Within TASK, nitrogen on the oxygen site with added fluorine near the interface of a-SiO2 on a-InGaZnO4 (a-InGaZnO4 side of interface 1, d = 3.0 Å) (remark: one site in one model; a metastable level in HSE06; includes a wider rearrangement of the stack; its depth differs with its charge; the same calculation in HSE06 missed its lab check) is found to have an E(0/-1) − EV, with EV of amorphous InGaZnO4 of 1.44 eV.